DFT results

* Ba3Ta3O6(BO3)2 [P-62m, hexagonal]: DFT (r2SCAN) E_f -2.95 eV per atom
* Ba3MoO6 [P21/c]: hybrid DFT (HSE06) computed Eg (direct) 3.65 eV
* FePdF6 [C2/c, monoclinic]: r2SCAN+U E_f -2.00 eV per atom
* NaAuCl2 [I4/mcm, tetragonal]: DFT (r2SCAN) calculated density 4.86 g/cm^3, decomposition energy (negative if stable) 128 meV per atom, cohesive energy per atom 2.85 eV per atom
* V2ReO6 [C2/m, monoclinic]: DFT (r2SCAN) computed bandgap 0.00 eV
* Ti3Ta2Al12Si3 [I-4m2], no spin: DFT-PBE atomic volume 15.4 A^3/atom
* MnNi4P [Pmn21, orthorhombic]: DFT (r2SCAN) largest site-resolved magnetic moment 3.76 μ_B, μ_0M_s 0.93 T, magnitude of the spin polarization at the Fermi level 24 %, ferromagnetic stabilization energy relative to the lowest competing magnetic order 44.5 meV per magnetic atom
* KBaTa2O6 [Fm-3m, cubic]: DFT-PBE total magnetic moment per atom 0.00 Bohr magnetons per atom
* K2PdI6 [I4/m, tetragonal]: r2SCAN+rVV10 calculated density 4.78 g/cm^3, decomposition energy (negative if stable) -1 meV per atom, cohesive energy per atom 2.52 eV per atom
* LiYbInPb [Pmmm, orthorhombic]: DFT (r2SCAN) atomic volume 24.7 A^3/atom
* Zr5Sb3P [P63/mcm]: DFT-PBEsol atomic volume 20.3 A^3/atom
* IrTeI [P3m1, trigonal]: rev-vdW-DF2 total magnetic moment per atom 0.00 Bohr magnetons per atom
* KNaZnTe2 [C2/m]: DFT-PBE shear modulus G 5.5 GPa, modulus of elasticity in tension 15 GPa
* Li2CaTe2 [P-3m1]: DFT (r2SCAN) atomic volume 26.8 A^3/atom
* BaAg2S2 [P-3m1, trigonal], element: Ba: PBEsol, harmonic lowest Γ-point optical phonon frequency (PBEsol, negative if imaginary) 54 cm-1, highest Γ-point phonon frequency without LO-TO splitting (PBEsol) 258 cm-1, PBEsol-calculated frequency of the lowest-lying cell-doubling phonon (negative for an unstable mode) 20 cm-1, GGA-PBEsol frequency of the leading phonon instability (negative, 0 if absent) 0 cm-1, highest phonon frequency calculated with PBEsol 267 cm-1, ⟨ωph⟩ from PBEsol 130 cm-1
* RuIrZn2 [P4/mmm, tetragonal]: DFT (r2SCAN) total magnetic moment per atom 0.52 Bohr magnetons per atom